Within DFT-PBEsol, Fe5Pt2 (C2/m) (constrained to the Fe5Ni2 lattice) (remark: doubtful) is found to have a magnetization M of 0.2 μB per atom.
Si2GeO6 (C222) (+2% [100] uniaxial strain, lateral dimensions fixed) was studied in PBEsol+D3, where its calculated smallest valence-to-conduction band gap at the same k-point equals 4.436 eV.
Within DFT (r2SCAN), Zn2SeTe (R3m) (uniaxial strain ∥ [0001]: +2%) is found to have a lattice parameter a of 4.150 Å, a unit-cell edge length c of 20.80 Å, a mass per unit volume of 5.415 g cm⁻³, a mean nearest-neighbor separation of 2.516 Å, a shortest Se nearest-neighbour distance of 2.472 Å and a d_max from Se to its first coordination shell of 2.522 Å.
GeSi3C6 (R3m) was studied in GFN1-xTB (tight binding), where its density of states N(E) averaged over approximately E_F ± 0.2 eV equals 0.161 states/eV per atom.